Computed values

When monoclinic P21/c Hf0.5Zr0.5O2 co-doped with Y (9.38%) and P (9.38%) on the cation sublattice (0 GPa, Hf13Zr13Y3P3O64 quasirandom supercell, single configuration) is calculated with r2SCAN+rVV10 (remark: a more distorted form of the stress-free monoclinic phase is lower), the average effective coordination number of Y is 6.3, the mean interatomic distance from Y to its bonded neighbors is 2.235 Å, the average effective coordination number of Hf is 6.1, the mean interatomic distance from Hf to its bonded neighbors is 2.104 Å, the average effective coordination number of Zr is 6.5 and the mean interatomic distance from Zr to its bonded neighbors is 2.130 Å. We ran r2SCAN+rVV10 on polar orthorhombic (Pca21) ZrO2 with Y on 6.25% of the cation sites and compensating vacancies on 1.56% of the O sites (Zr30Y2O63 SQS supercell, one configuration, matched to the polar phase's (111) plane at +2% biaxial strain, own lowest-energy orientation) and found that its average effective coordination number of Y is 6.4, its mean interatomic distance from Y to its bonded neighbors is 2.278 Å, its average effective coordination number of Zr is 6.5, its mean interatomic distance from Zr to its bonded neighbors is 2.151 Å, its average effective coordination number of O is 3.3 and its mean interatomic distance from O to its bonded neighbors is 2.157 Å. When antipolar o-HfO2 (Pbca) with 3.12% of cation sites occupied by Y and 3.12% by Nb (0 GPa, Hf30YNbO64 quasirandom supercell, single configuration) is calculated with r2SCAN+rVV10, the average effective coordination number of Y is 6.9, the mean interatomic distance from Y to its bonded neighbors is 2.259 Å, the average effective coordination number of Hf is 6.8, the mean interatomic distance from Hf to its bonded neighbors is 2.134 Å, the average effective coordination number of Nb is 6.6 and the mean interatomic distance from Nb to its bonded neighbors is 2.050 Å. When m-ZrO2 (space group P21/c) with substitutional Y at 6.25% and Ti at 3.12% of cation sites plus charge-compensating vacancies at 1.56% of O sites (0 GPa, Zr29Y2TiO63 quasirandom supercell, single configuration) is calculated with r2SCAN+rVV10, the average effective coordination number of Y is 6.7, the mean interatomic distance from Y to its bonded neighbors is 2.261 Å, the average effective coordination number of Zr is 6.6, the mean interatomic distance from Zr to its bonded neighbors is 2.140 Å, the average effective coordination number of Ti is 5.3 and the mean interatomic distance from Ti to its bonded neighbors is 1.967 Å. When yttrium- and titanium-doped Pca2_1 Hf0.5Zr0.5O2 with the two dopants on 12.5% and 6.25% of the cation sites respectively and 3.12% of the O sites vacant for charge compensation (0 GPa, Hf13Zr13Y4Ti2O62 quasirandom supercell, single configuration) is calculated with r2SCAN+rVV10, the average effective coordination number of Y is 6.8, the mean interatomic distance from Y to its bonded neighbors is 2.284 Å, the average effective coordination number of Hf is 6.6, the mean interatomic distance from Hf to its bonded neighbors is 2.129 Å, the average effective coordination number of Zr is 6.6 and the mean interatomic distance from Zr to its bonded neighbors is 2.142 Å. We ran r2SCAN+rVV10 on P21/c ZrO2 with 12.5% of the cations replaced by Y, charge-balanced by O vacancies at 3.12% site concentration (Zr28Y4O62 SQS supercell, one configuration, matched to the polar phase's (111) plane at +2% biaxial strain, own lowest-energy orientation) and found that its average effective coordination number of Y is 6.7, its mean interatomic distance from Y to its bonded neighbors is 2.284 Å, its average effective coordination number of Zr is 6.5, its mean interatomic distance from Zr to its bonded neighbors is 2.134 Å, its average effective coordination number of O is 3.3 and its mean interatomic distance from O to its bonded neighbors is 2.144 Å. When Y,Si-codoped t-ZrO2 (P42/nmc) with 6.25% Y and 3.12% Si on the cation sublattice and 1.56% of O sites vacant for charge compensation (0 GPa, Zr29Y2SiO63 quasirandom supercell, single configuration) is calculated with r2SCAN+rVV10, the average effective coordination number of Y is 7.6, the mean interatomic distance from Y to its bonded neighbors is 2.311 Å, the average effective coordination number of Zr is 6.6, the mean interatomic distance from Zr to its bonded neighbors is 2.150 Å, the average effective coordination number of Si is 4.0 and the mean interatomic distance from Si to its bonded neighbors is 1.644 Å. When polar orthorhombic (Pca21) HfO2 with Y on 6.25% of the cation sites and compensating vacancies on 1.56% of the O sites ((001) film, equibiaxial strain -3%, one SQS realization, cell contents Hf30Y2O63) is calculated with r2SCAN+rVV10, the average effective coordination number of Y is 6.3, the mean interatomic distance from Y to its bonded neighbors is 2.229 Å, the average effective coordination number of Hf is 6.7, the mean interatomic distance from Hf to its bonded neighbors is 2.105 Å, the average effective coordination number of O is 3.4 and the mean interatomic distance from O to its bonded neighbors is 2.108 Å. We ran r2SCAN+rVV10 on yttrium- and germanium-doped Pca2_1 Hf0.5Zr0.5O2 with the two dopants on 6.25% and 3.12% of the cation sites respectively and 1.56% of the O sites vacant for charge compensation (0 GPa, Zr15Hf14Y2GeO63 quasirandom supercell, single configuration) and found that its average effective coordination number of Y is 6.7, its mean interatomic distance from Y to its bonded neighbors is 2.264 Å, its average effective coordination number of Hf is 6.6, its mean interatomic distance from Hf to its bonded neighbors is 2.128 Å, its average effective coordination number of Zr is 6.6 and its mean interatomic distance from Zr to its bonded neighbors is 2.140 Å. When tetragonal (P42/nmc) Hf0.5Zr0.5O2 with Y on 6.25% of the cation sites and compensating vacancies on 1.56% of the O sites (clamped to the polar phase's (001) plane at +3% biaxial strain, in its own lowest orientation, one quasi-random Hf15Zr15Y2O63 cell) is calculated with r2SCAN+rVV10 (remark: the tetragonal cell is distorted, and is tetragonal only on average), the average effective coordination number of Y is 7.3, the mean interatomic distance from Y to its bonded neighbors is 2.341 Å, the average effective coordination number of Hf is 6.1, the mean interatomic distance from Hf to its bonded neighbors is 2.119 Å, the average effective coordination number of Zr is 6.0 and the mean interatomic distance from Zr to its bonded neighbors is 2.123 Å. We ran r2SCAN+rVV10 on yttrium- and gallium-doped Pca2_1 Hf0.5Zr0.5O2 with the two dopants on 6.25% and 6.25% of the cation sites respectively and 3.12% of the O sites vacant for charge compensation (0 GPa, Hf14Zr14Y2Ga2O62 quasirandom supercell, single configuration) and found that its average effective coordination number of Y is 6.6, its mean interatomic distance from Y to its bonded neighbors is 2.271 Å, its average effective coordination number of Hf is 6.6, its mean interatomic distance from Hf to its bonded neighbors is 2.126 Å, its average effective coordination number of Zr is 6.5 and its mean interatomic distance from Zr to its bonded neighbors is 2.136 Å. When Y,Sc-codoped t-Hf0.5Zr0.5O2 (P42/nmc) with 3.12% Y and 3.12% Sc on the cation sublattice and 1.56% of O sites vacant for charge compensation (0 GPa, Hf15Zr15YScO63 quasirandom supercell, single configuration) is calculated with r2SCAN+rVV10, the average effective coordination number of Y is 7.7, the mean interatomic distance from Y to its bonded neighbors is 2.315 Å, the average effective coordination number of Hf is 6.6, the mean interatomic distance from Hf to its bonded neighbors is 2.141 Å, the average effective coordination number of Zr is 6.8 and the mean interatomic distance from Zr to its bonded neighbors is 2.157 Å. When Y,Ga-codoped t-Hf0.5Zr0.5O2 (P42/nmc) with 3.12% Y and 3.12% Ga on the cation sublattice and 1.56% of O sites vacant for charge compensation (0 GPa, Hf15Zr15YGaO63 quasirandom supercell, single configuration) is calculated with r2SCAN+rVV10 (remark: the tetragonal cell is distorted, and is tetragonal only on average), the average effective coordination number of Y is 7.6, the mean interatomic distance from Y to its bonded neighbors is 2.318 Å, the average effective coordination number of Hf is 6.5, the mean interatomic distance from Hf to its bonded neighbors is 2.127 Å, the average effective coordination number of Zr is 6.6 and the mean interatomic distance from Zr to its bonded neighbors is 2.146 Å. We ran r2SCAN+rVV10 on ZrO2 in the tetragonal P42/nmc structure with Y replacing 18.8% of the cations, charge-balanced by vacancies on 4.69% of the O sites (0 GPa, Zr26Y6O61 quasirandom supercell, single configuration) (remark: nearer to cubic than to tetragonal) and found that its average effective coordination number of Y is 7.8, its mean interatomic distance from Y to its bonded neighbors is 2.321 Å, its average effective coordination number of Zr is 6.8, its mean interatomic distance from Zr to its bonded neighbors is 2.157 Å, its average effective coordination number of O is 3.6 and its mean interatomic distance from O to its bonded neighbors is 2.182 Å. We ran r2SCAN+rVV10 on yttrium- and gallium-doped Pca2_1 ZrO2 with the two dopants on 3.12% and 3.12% of the cation sites respectively and 1.56% of the O sites vacant for charge compensation (0 GPa, Zr30YGaO63 quasirandom supercell, single configuration) and found that its average effective coordination number of Y is 6.8, its mean interatomic distance from Y to its bonded neighbors is 2.266 Å, its average effective coordination number of Zr is 6.6, its mean interatomic distance from Zr to its bonded neighbors is 2.143 Å, its average effective coordination number of Ga is 4.4 and its mean interatomic distance from Ga to its bonded neighbors is 1.936 Å. When monoclinic P21/c Hf0.5Zr0.5O2 co-doped with Y (6.25%) and Ta (6.25%) on the cation sublattice (Hf14Zr14Y2Ta2O64 SQS supercell, one configuration, matched to the polar phase's (001) plane at +2% biaxial strain, own lowest-energy orientation) is calculated with r2SCAN+rVV10, the average effective coordination number of Y is 6.7, the mean interatomic distance from Y to its bonded neighbors is 2.248 Å, the average effective coordination number of Hf is 6.6, the mean interatomic distance from Hf to its bonded neighbors is 2.125 Å, the average effective coordination number of Zr is 6.7 and the mean interatomic distance from Zr to its bonded neighbors is 2.139 Å. When anatase TiO2:Y,H (2 Y replacing Ti, 2 interstitial H, 8-formula-unit cell) (relaxed to zero stress, lowest-energy configuration sampled, SG P1) is calculated with r2SCAN+rVV10 (remark: not checked against measurements; the anatase cell is partly reconstructed), the effective CN of Y atoms is 6.6, the greatest distance of any Y atom from its ideal site is 0.69 Å, the greatest distance of any O atom from its ideal site is 1.08 Å, the ⟨H–X⟩ bond length is 1.040 Å, the shortest nearest-neighbour bond length at H sites is 0.993 Å and the effective CN of H atoms is 1.1. When anatase-phase TiO2 with 2 Ti replaced by Y and 2 O replaced by F in a cell of 8 formula units (lowest-energy configuration found, relaxed to zero stress, space group P-1) is calculated with r2SCAN+rVV10 (remark: not checked against measurements; the anatase cell is partly reconstructed), the effective CN of Y atoms is 6.7, the greatest distance of any Y atom from its ideal site is 0.67 Å, the greatest distance of any O atom from its ideal site is 1.06 Å and the greatest distance of any F atom from its ideal site is 0.87 Å. When polar orthorhombic ZrO2 (space group Pca2_1) with 6.25% of the cations replaced by Y and 3.12% of the anions replaced by F (0 GPa, Zr30Y2O62F2 quasirandom supercell, single configuration) is calculated with r2SCAN+rVV10, the average effective coordination number of Y is 6.9, the mean interatomic distance from Y to its bonded neighbors is 2.255 Å, the average effective coordination number of Zr is 6.7, the mean interatomic distance from Zr to its bonded neighbors is 2.147 Å, the average effective coordination number of O is 3.4 and the mean interatomic distance from O to its bonded neighbors is 2.149 Å. When polar o-Hf0.5Zr0.5O2 co-doped on the cation sublattice with Y (12.5%) and Ta (12.5%) (0 GPa, Hf12Zr12Y4Ta4O64 quasirandom supercell, single configuration) is calculated with r2SCAN+rVV10, the average effective coordination number of Y is 6.7, the mean interatomic distance from Y to its bonded neighbors is 2.257 Å, the average effective coordination number of Hf is 6.7, the mean interatomic distance from Hf to its bonded neighbors is 2.134 Å, the average effective coordination number of Zr is 6.7 and the mean interatomic distance from Zr to its bonded neighbors is 2.145 Å.